DFT results

- monoclinic Mg2Cd2S3Se in Cm, neutral Mg vacancy (V_{Mg}) (next to 4 S), simulation box of 32 atoms: r2SCAN meta-GGA net spin magnetic moment per cell 1.974 Bohr magnetons, largest single-site spin moment (m_max) 0.432 Bohr magnetons
- B8 barium oxide, substitutional Gd on the Ba site (Gd_{Ba}), 1-in-18 replacement: HSE06 hybrid DFT (remark: doubtful) net spin magnetic moment per cell 7.25 Bohr magnetons, largest single-site spin moment (m_max) 6.964 Bohr magnetons
- double perovskite Ba2ScSbO6, substitutional P on the O site (P_{O}), 1-in-24 replacement: BEEF-vdW net spin magnetic moment per cell 1 Bohr magnetons, largest single-site spin moment (m_max) 0.322 Bohr magnetons
- tetragonal strontium molybdate, substitutional K on the Sr site (K_{Sr}), 1-in-8 replacement: r2SCAN+D3(BJ) net spin magnetic moment per cell 0.999 Bohr magnetons, largest single-site spin moment (m_max) 0.056 Bohr magnetons
- GdTaO4 in P2/c, Nb substituting for Ta, 1 in 4: SOGGA net spin magnetic moment per cell 28 Bohr magnetons, largest single-site spin moment (m_max) 6.786 Bohr magnetons
- rhombohedral CaB2SnO6 in R-3, neutral Ca vacancy (V_{Ca}), simulation box of 40 atoms: DFT-LDA net spin magnetic moment per cell 2 Bohr magnetons, largest single-site spin moment (m_max) 0.182 Bohr magnetons
- spinel Sc2MnS4, neutral S vacancy (V_{S}), simulation box of 28 atoms: MS0 (remark: not the ground state; doubtful: the moment doesn't fit the electron count, so bands are partly filled on this k-mesh) net spin magnetic moment per cell 18.15 Bohr magnetons, largest single-site spin moment (m_max) 4.388 Bohr magnetons
- Mg2SiO4 in Cmc21, Ir substituting for Mg (4-fold site), 1 in 12: rev-vdW-DF2 net spin magnetic moment per cell 0.998 Bohr magnetons, largest single-site spin moment (m_max) 0.721 Bohr magnetons
- trigonal Sn4S3Se5 in P3m1, substitutional P on the Se site (P_{Se}) (site 2 of 5), 1-in-15 replacement: optB88-vdW net spin magnetic moment per cell 1 Bohr magnetons, largest single-site spin moment (m_max) 0.448 Bohr magnetons
- tetragonal strontium hafnate, substitutional Co on the Hf site (Co_{Hf}), 1-in-6 replacement: r2SCAN meta-GGA net spin magnetic moment per cell 1.002 Bohr magnetons, largest single-site spin moment (m_max) 0.914 Bohr magnetons
- tetradymite-type Bi2Se2Te, substitutional Mo on the Bi site (Mo_{Bi}), 1-in-14 replacement: r2SCAN+rVV10 net spin magnetic moment per cell 3 Bohr magnetons, largest single-site spin moment (m_max) 2.266 Bohr magnetons
- monoclinic CaScAuTe3 in P2_1/m, substitutional Mn on the Sc site (Mn_{Sc}), 1-in-4 replacement: BEEF-vdW (remark: doubtful: the moment doesn't fit the electron count, so bands are partly filled on this k-mesh) net spin magnetic moment per cell 4.354 Bohr magnetons, largest single-site spin moment (m_max) 3.972 Bohr magnetons
- delafossite copper gallium oxide in R-3m, substitutional Hg on the Ga site (Hg_{Ga}), dopant: Hg, 25%: r2SCAN+D3(BJ) (remark: doubtful: the moment doesn't fit the electron count, so bands are partly filled on this k-mesh) net spin magnetic moment per cell 0.781 Bohr magnetons, largest single-site spin moment (m_max) 0.132 Bohr magnetons
- hexagonal AgCuFe2O4 in P-6m2, substitutional Cd on the Ag site (Cd_{Ag}), 1-in-4 replacement: r2SCAN meta-GGA net spin magnetic moment per cell 39 Bohr magnetons, largest single-site spin moment (m_max) 4.034 Bohr magnetons
- trigonal TiMn2S6 in P-3m1, neutral S vacancy (V_{S}) (site 2 of 3), simulation box of 36 atoms: HSE06 hybrid DFT net spin magnetic moment per cell 26 Bohr magnetons, largest single-site spin moment (m_max) 3.643 Bohr magnetons
- monoclinic InGa4Al3N8 in Cm, substitutional Mg on the Al site (Mg_{Al}) (site 3 of 3), 1-in-9 replacement: DFT (PBEsol) (remark: doubtful: the moment doesn't fit the electron count, so bands are partly filled on this k-mesh) net spin magnetic moment per cell 0.688 Bohr magnetons, largest single-site spin moment (m_max) 0.070 Bohr magnetons
- orthorhombic In4P3Sb in Pmm2, substitutional Fe on the In site (Fe_{In}) (next to 2 P and 2 Sb), 1-in-16 replacement: r2SCAN+rVV10 net spin magnetic moment per cell 3.016 Bohr magnetons, largest single-site spin moment (m_max) 2.951 Bohr magnetons
- Sr2Ta2O7 in C2/m, Cl substituting for O (3-fold site), 1 in 21: vdW-DF-cx net spin magnetic moment per cell 1 Bohr magnetons
- CaCl2-type platinum dioxide, neutral Pt vacancy (V_{Pt}), simulation box of 24 atoms: r2SCAN meta-GGA net spin magnetic moment per cell 4 Bohr magnetons, largest single-site spin moment (m_max) 0.338 Bohr magnetons
- 2H-molybdenum diselenide, substitutional Ru on the Mo site (Ru_{Mo}), 1-in-8 replacement: vdW-DF-cx (remark: doubtful: the moment doesn't fit the electron count, so bands are partly filled on this k-mesh) net spin magnetic moment per cell 1.248 Bohr magnetons, largest single-site spin moment (m_max) 0.465 Bohr magnetons
- Zn8Se3Te5 in P3m1, Sb substituting for Te (site 5 of 5), 1 in 15: vdW-DF2 (remark: doubtful) net spin magnetic moment per cell 0.367 Bohr magnetons, largest single-site spin moment (m_max) 0.059 Bohr magnetons
- monoclinic BaAgI3 in C2/m, neutral I vacancy (V_{I}) (next to 2 Ag), simulation box of 30 atoms: DFT (PBEsol) (remark: doubtful: the moment doesn't fit the electron count, so bands are partly filled on this k-mesh) net spin magnetic moment per cell 0.557 Bohr magnetons, largest single-site spin moment (m_max) 0.053 Bohr magnetons
- orthorhombic Ca3SiO in Imma, substitutional Cr on the Ca site (Cr_{Ca}) (10-fold site), dopant: Cr, 4.17%: Hartree-Fock net spin magnetic moment per cell 4 Bohr magnetons, largest single-site spin moment (m_max) 3.677 Bohr magnetons
- Föppl-structure lithium peroxide, substitutional Fe on the Li site (Fe_{Li}) (site 1 of 2), 1-in-36 replacement: TASK net spin magnetic moment per cell 5 Bohr magnetons, largest single-site spin moment (m_max) 3.812 Bohr magnetons